formula; space group; case; method; remark; calculated E_gap [eV]
Mo2Au; I4/mmm; at 20 GPa; HSEsol; -; 0.00
Na2AuGaF6; C2/m; -0.5% biaxial strain in the (100) plane; PBEsol; -; 2.66
SnW3S3Se5; P3m1; -; HSE06+D3(BJ); doubtful: so small a gap may close between the k-points; 0.05
alpha-O; C2/m; at 1.5 GPa; r2SCAN+D3(BJ); -; 1.87
SrSn3Ti4O12; Amm2; at 12 GPa; GW (G₀W₀@r2SCAN); -; 2.36
In8N3As4Sb; P3m1; -; TM; -; 0.00
Rb2NbO3F; I4mm; -; PBEsol; -; 1.63
Ti12HfIn3; Imm2; -; rMS-RPBEl; -; 0.00
TaMnGe; P-62m; -; PBEsol+DMFT; -; 0.00
RbPbIBr2; Cmc21; -; AM05; -; 2.72
Sr2LaTaO6; C2/m; -; TASK; -; 4.95
La2CCl2; P-3m1; on the lattice of Gd2CCl2; rVV10; doubtful: the gap is so narrow that the bands may be crossed or inverted; 0.13